H⁻ + B(NH2)⁺ ion-pair channel of gas-phase BH(NH2) under electron impact by ωB97M-V//ωB97X-D3(BJ) (remark: not checked against measurements) => thermochemical threshold energy at 0 K 11.12 eV
Si, substitutional Pt (PtSi), charge -1, spin 1/2, about C1 symmetry, nucleus: Si with 4 Si at 2.35 to 2.36 Å, 5.97 Å from the atom with the most spin, mean of 2 alike by r2SCAN on HSE06 geometries (remark: not the lowest state that a search found; the ground state is unsure) => net spin on the atom (in its Voronoi cell) 0.033 electrons